Calculated properties

* gaseous Nb(NtBu)Br3, name: tribromo(tert-butylimido)niobium: PBE0-D3(BJ)//ωB97X-D3(BJ) (remark: not checked against measurements) IE_v 9.35 eV, adiabatic ionisation potential (AIP) 8.97 eV, electron affinity at the fixed neutral geometry 1.32 eV, adiabatic electron affinity (AEA) 1.81 eV, vertical detachment energy (VDE) of the anion 2.20 eV
* clean RuO$_2$(110), reaction H2 → H* + H*, in-plane cell area 1.18 nm²: rev-vdW-DF2//r²SCAN+rVV10 (remark: not checked against measurements; its electronic state is in doubt; r2SCAN+rVV10's magnetism here may be an artefact) ΔE, separated reactants → adsorbed products -0.95 eV
* interstitial N at the asymmetric 52.2° grain boundary (3 -4 0)/(2 -11 10) (Σ75) in fcc Cu, site ranked 47 of 90 from the most stable by a learned potential, 1.04 solute atoms per nm²: DFT (r2SCAN) (remark: may depend on the cell's size) minimum N-Cu distance 1.97 angstrom, net Bader charge of the N solute atom -1.17 e, Voronoi atomic volume at the nitrogen solute 8.7 Å3
* (0001)-oriented β-Si$_3$N$_4$ with surface concentrations of 6.0 × 10¹⁴ NH$_2$/cm² and 6.0 × 10¹⁴ NH/cm², Cl atom (bonded to Zr; accepting an H bond from N; one of 3 alike) of intact adsorbed ZrCl4, adsorbate coverage of 0.67 per nm²: r²SCAN ΔSCF on r²SCAN+rVV10 geometries (remark: its lab check passed, but had no case like this) Cl 2p3/2 BE (vs. E$_{vac}$ of the adsorbate-free surface, one-point calibration to experiment) 203.42 eV
* GeSi$_3$ (P$\bar{4}$m2), point defect W$_\text{Ge}$, chemically ordered alloy, elemental reservoirs (Δμ$_i$ = 0 for all species): rev-vdW-DF2 with HSE06 band edges (remark: not checked against measurements) defect formation energy E^f for a mid-gap Fermi level 3.64 eV, most stable charge state with the Fermi level at midgap 0.00 e
* gaseous GaFCl2, name: dichlorofluorogallium: ωB97X-D3(BJ) zero-point energy 0.129 eV
* a-HfO$_2$ with a surface OH coverage of 6.7 per nm², reaction O-H* + HfCl4 → O-HfCl3* + HCl at a full inhibitor layer of butanethiol (bound by BuSH + OH* → C4H9S* + H2O; 3.3 per nm²), lateral cell area 1.19 nm², under 10 Pa of gas: transition-state theory on ωB97M-V//r²SCAN+rVV10 (remark: not checked against measurements; from a constrained structure, not a true saddle; one patch of a glass that a learned potential made; with estimated vibrations) log10 of the net rate per site in s⁻¹ at 150 °C, ignoring competing reactions 3.2, log10 of the net rate per site in s⁻¹ at 250 °C, ignoring competing reactions 4.1, log10 of the net rate per site in s⁻¹ at 350 °C, ignoring competing reactions 4.1
* perovskite (SrTiO$_3$)_4 containing 1 substitutional Ba at Sr positions, (110) film at -2% biaxial strain, space group Pmm2, pseudocubic axes a ≤ b: r²SCAN+rVV10 (remark: not checked against measurements; for one orientation of the dopants; its symmetry isn't settled) lattice parameter a 3.912 angstrom, lattice parameter b 3.912 angstrom, unit-cell edge length c 3.846 angstrom, V/Z 58.82 Å3, average cation–anion–cation bond angle between linked octahedra 175.5 deg, largest departure of a unit-cell angle from 90° 1.9 deg
* adsorbed copper cluster of 4 atoms on the clean Ta-terminated θ-TaN(0001) surface, lowest total energy among the structures sampled, no cluster-surface reaction: r²SCAN+rVV10 (remark: this method missed its lab check; the program warned about an electronic state; the slab's magnetism may be an artefact) per-atom dissociation energy of the supported cluster into isolated adatoms 0.15 eV, detachment energy of one atom to an isolated adatom 0.26 eV, E$_{form}$ per atom (vs. bulk metal) -0.19 eV, cohesive energy per atom of the adsorbed cluster, including its bonding to the surface, vs. free atoms (positive = bound) 4.33 eV, dissociation energy into adsorbed 2-atom and 2-atom clusters 0.43 eV
* Mg-substituted polar orthorhombic Hf$_{0.5}$Zr$_{0.5}$O$_2$ with Mg on 3.12% of cation sites and 1.56% of the O sites vacant to compensate it, (001)-oriented film at +2% epitaxial strain, biaxial, one Zr$_{16}$Hf$_{15}$MgO$_{63}$ special quasirandom structure, uniform switching through the t-phase: r²SCAN+rVV10 (remark: the tetragonal structure is no minimum here, so the path may pass by others) mean displacement of the anion sublattice relative to the cation sublattice 0.495 angstrom, anion effective charge Z$_{eff}$ averaged over its displacement -1.88 e
* amorphous In-Ga-Zn-O (In:Ga:Zn = 1:3:6), Zn atom (bonded to 4 O; 3.62 Å from the defect) at an O vacancy (charge 0; the missing O was bonded to 1 In and 2 Zn; nearest metals Zn at 1.6 Å, Zn at 1.7 Å, In at 1.9 Å, Zn at 3.0 Å and Zn at 3.0 Å): LAK on r²SCAN geometries (remark: such values missed their lab check; a learned potential made the glass) C_Q(⁶⁷Zn) 25.1 MHz
* hydroxylated m-ZrO$_2$($\bar{1}$11) with 4.5 bridging OH/nm², reaction butanal → C4H7O* + H* (as an enolate), lateral cell area 1.33 nm², under 10 Pa of gas: transition-state theory on r²SCAN+rVV10 (remark: this method missed its lab check on sticking probabilities; a by-product's leaving isn't counted; includes a rearrangement of the surface; the product can fall back, so it assumes a further step that takes 1 s; with estimated vibrations) log10 of the net rate per site in s⁻¹ at 150 °C, ignoring competing reactions -5.2, log10 of the net rate per site in s⁻¹ at 250 °C, ignoring competing reactions -6.8, log10 of the net rate per site in s⁻¹ at 350 °C, ignoring competing reactions -8.1, log10 of the net rate per site in s⁻¹ at 450 °C, ignoring competing reactions -9.0
* amorphous Ga-Zn oxide (Ga:Zn = 5:1), Ga atom (neighbours O at 1.85, 1.85 and 1.91 Å; H at 1.55 Å; nearest metal Ga at 2.73 Å; 1.55 Å from the defect) at interstitial H (charge -1; as H on metal; nearest metals Ga at 1.5 Å, Ga at 2.0 Å, Ga at 3.2 Å, Zn at 3.3 Å and Ga at 3.6 Å): LAK ΔSCF on r²SCAN geometries (remark: not checked against measurements; a learned potential made the glass; usually not the lowest form at this charge; includes a lasting rearrangement of the glass; without the cell's charged background, about 0.2 eV higher per unit of positive charge) gallium 2p core-level binding energy minus its mean value in the film without defects -0.04 eV
* the reaction Al(C2H5)3Cl* → Al(C2H5)3* + Cl* on Al/Rh-terminated RhAl(110): rev-vdW-DF2 (remark: this method puts whole depositions too far uphill) reaction energy at infinite separation of the adsorbed species -0.61 eV
* amorphous In-Ga-Zn-O (In:Ga:Zn = 2:1:2), O atom (bonded to 3 Zn; 3.94 Å from the defect) at interstitial H (charge +1; as a hydroxyl; nearest metals In at 2.5 Å, Ga at 2.7 Å, In at 2.7 Å, In at 2.9 Å and Ga at 2.9 Å): DFT (r2SCAN) (remark: not checked against measurements; a learned potential made the glass; without the cell's charged background, about 0.2 eV higher per unit of positive charge; with the core hole its sign may differ) O 1s binding energy shift without final-state effects, relative to the O average in the defect-free film 0.29 eV, O 1s binding energy shift in the initial-state approximation, relative to the same atom without the defect 0.19 eV
* antipolar orthorhombic (Pbca) HfO2 with Gd on 6.25% of the cation sites, Ce on 3.12% of the cation sites and compensating vacancies on 1.56% of the O sites, stress-free, one quasi-random Hf29Gd2CeO63 cell: r²SCAN+rVV10 effective CN of O 3.4, average first-shell bond length of O 2.139 angstrom
* wurtzite GaN with Mg on 12.5% of the cation sites and compensating vacancies on 4.17% of the N sites, stress-free, one quasi-random Ga42Mg6N46 cell: r²SCAN+rVV10 mean Z* of Ga normal to the c axis 2.59 e, mean transverse (Born) effective charge Z*$_T$ of Ga for displacement and polarization along c 2.71 e, mean Z* of Mg normal to the c axis 1.82 e, mean transverse (Born) effective charge Z*$_T$ of Mg for displacement and polarization along c 1.95 e, mean Z* of N normal to the c axis -2.60 e, mean transverse (Born) effective charge Z*$_T$ of N for displacement and polarization along c -2.73 e
* wurtzite GaN alloyed with Sc at 66.7% of the cation sites, zero pressure, single Sc$_{32}$Ga$_{16}$N$_{48}$ SQS realization, uniform (no nucleation or domain walls) switching through the layered hexagonal structure: DFT (r2SCAN) switched charge density along c divided by two (P$_s$) 42.2 μC cm⁻²
* isolated neutral Ti–Sn diatomic system, lowest electronic state found, head-on collision, vs. center-of-mass energy: scalar-relativistic LDA (remark: not checked against measurements) r$_{min}$ at 1 eV 1.900 angstrom, r$_{min}$ at 3 eV 1.810 angstrom, r$_{min}$ at 10 eV 1.622 angstrom, r$_{min}$ at 30 eV 1.391 angstrom, r$_{min}$ at 100 eV 1.108 angstrom, r$_{min}$ at 300 eV 0.841 angstrom
* the reaction Al(Me-amd)(C2H5)* → Al(C2H5)* + Me-amd* on Al/Co-terminated CoAl(110), Me-amd: N,N'-dimethylacetamidinate: r²SCAN+rVV10//rev-vdW-DF2 (remark: the same calculation in rev-vdW-DF2 missed its lab check; the slab's lower magnetic state isn't used) energy barrier for the surface reaction from the adsorbed initial state 0.17 eV
* first transition state in the aqueous cleavage of the Si-O bond of SiH(OSiH3)2-OSiH3 (a cluster model of hydrogen silsesquioxane) by F⁻, 3 further explicit waters, etchant at 1 mol/L, associative path; at this point: Si-F forms: B3LYP-D4/C-PCM distance between the central Si and the leaving O 1.682 angstrom, imaginary frequency (absolute value) 80 cm^-1, silicon–fluorine separation along the forming bond 2.199 angstrom, angle of the bond being formed to the leaving-group bond 177 deg
* [Zn(H$_2$O)$_6$]²⁺ + C$_3$H$_3$N$_2$⁻ = [Zn(C$_3$H$_4$N$_2$)(OH)(H$_2$O)$_3$]⁺ + 2 H$_2$O (aqueous), ligand, in any protonation state: imidazole: LC-ωPBE-D3(BJ)/SMD//B3LYP-D4 with no outer waters (remark: the same calculation in ωB97M-V/SMD missed its lab check; the method's mean absolute error on like measurements is 8.8 log units) log10 of the stability constant at 25 °C 16.7
* CNH$_2$ adsorbed on Al-terminated γ-TiAl(110): rev-vdW-DF2 q$_{Bader}$(ads) -1.87 e, ΔΦ$_{ads}$ at an area of 1.37 nm² per adsorbate -0.39 eV, highest unscaled harmonic adsorbate frequency ω$_{max}$ 3340 cm^-1
* single germanium solute atom on a substitutional site 4.4 Å below the (10$\bar{1}$1) surface of ruthenium: rev-vdW-DF2 height of the germanium atom over the uppermost atoms of the pristine surface -4.37 angstrom, off-site relaxation distance of germanium 0.01 angstrom, nearest-neighbor Ge–Ru distance 2.66 angstrom, QTAIM charge of Ge 0.24 e, maximum host-atom displacement Δr$_{max}$ 0.05 angstrom
* MgO (Fm-3m), interstitial H, charge +1: hybrid DFT (HSE06) d(H–O) to the closest O atom 0.97 angstrom, spring constant for stretching between hydrogen and the closest oxygen atom 45.2 eV/Å², d(H–Mg) for the 3 closest Mg atoms 1.92 angstrom, force constant k of the H–Mg stretch (3 nearest Mg atoms) 3.9 eV/Å², interatomic distance r between H and its 2nd–4th closest O atoms 2.18 angstrom, bond-stretching force constant between hydrogen and each of its 2nd to 4th closest oxygen atoms -0.9 eV/Å²
* SiOCH model surface of methylated a-SiO$_2$ (2.8 Si-CH$_3$/nm², 1.4 OH/nm²), Ge2H6 adsorbed, in-plane cell area 1.45 nm²: r²SCAN+rVV10 (remark: not checked against measurements; one patch of a glass that a learned potential made; the slab may have a lower form) molecular adsorption energy (negative if bound) -0.43 eV
* C-doped Ge (Fd-3m, 8.1×10²⁰ cm⁻³, 1.85 at.% substitutional C), periodic arrangement of neutral dopant atoms, undoped bulk r2SCAN cell dimensions, without spin-orbit coupling, E$_{CBM}$ evaluated at L: TASK on r²SCAN geometries (remark: not checked against measurements; the doped cell is a semimetal) impurity potential seen by electrons 0.25 eV from E$_C$ at a crystal momentum transfer of 0.64 Å⁻¹ (rms matrix element × V$_{cell}$) 110 eV Å³
* amorphous SiOCN with 11% H and one added La atom, in charge state +1, mean value across supercells: DFT (r2SCAN) (remark: the glass is a bond-switching model) Bader atomic charge of La at the migration starting point 2.23 e, total magnetization at the starting point of the migration path 0 Bohr magnetons, La nearest-neighbor distance before migration 2.27 angstrom, strain energy of the glass in the initial state of migration 7.34 eV
* complex formed between Al(CH$_3$)$_3$ and OH prior to the gas-phase abstraction yielding Al(CH$_2$)(CH$_3$)$_2$ and H$_2$O, total electron spin 1/2: ωB97X-D3(BJ) C–H distance (bond broken in the reaction) 1.09 angstrom, Mayer bond order (MBO) of the C–H bond cleaved during the reaction 0.95, O-H bond distance (bond that forms during the reaction) 3.08 angstrom, O-H MBO (bond formed on reaction) 0.00
* SiCl$_3$I* on TiSi$_2$(131) (C54 phase, Si/Ti termination, cell with a < b < c): r²SCAN+rVV10//rev-vdW-DF2 (remark: the same calculation in rev-vdW-DF2 missed its lab check on binding energies; an adsorbate has partly split; some starts fell apart, so it may be short-lived) G$_{ads}$ (harmonic), 10 Pa, 200 °C -0.87 eV, G$_{ads}$ (harmonic), 10 Pa, 300 °C -0.63 eV, G$_{ads}$ (harmonic), 10 Pa, 400 °C -0.38 eV
* gas-phase abstraction Ru(PhEt)(chd) + CH3 → Ru(cyclo[C(CHCH3)CHCHCHCHCH])(chd) + CH4, PhEt: ethylbenzene, chd: 1,3-cyclohexadiene: PW6B95-D3(BJ)//ωB97X-D3(BJ) (remark: the same calculation in ωB97M-V missed its lab check on activation energies) 298 K activation enthalpy for the doublet channel measured from the separated-reactant asymptote 27.8 kJ/mol
* Si, In$_\text{Si}$–O$_\text{i}$, charge +1, Cs symmetry, local vibrational mode: the highest of 2, an asymmetric Si-O-Si stretch: DFT (r2SCAN) (remark: the structure may be metastable in r2SCAN) isotopic shift in harmonic frequency when the defect's ¹⁶O is replaced by ¹⁸O -42.0 cm^-1, harmonic frequency shift on substituting ³⁰Si for ²⁸Si at a neighboring site 1.63 Å from the defect O atom -5.7 cm^-1